At the DFT-PBEsol level, Ti at the Cd position in cadmium silicon phosphide chalcopyrite (substituted fraction x = 1/10) shows a calculated energy separation between the highest filled and lowest empty states of 0.305 eV. At the HSE06+D3(BJ) level, a neutral vacancy on the In sublattice (site 5 of 6) in ordered In0.75Ga0.25Se0.5S0.5 [#156] (48-atom simulation cell) shows a calculated energy separation between the highest filled and lowest empty states of 0.000 eV. According to DFT-r2SCAN, neutral H at an interstitial site in ordered Sn1.5Si2.5Ge3C [#1] (32-atom simulation cell) has a calculated energy separation between the highest filled and lowest empty states of 0.000 eV. According to DFT-HSE06, Ge at the Ga position in ordered In0.75Ga0.25As [#38] (substituted fraction x = 1/4) has a calculated energy separation between the highest filled and lowest empty states of 0.000 eV.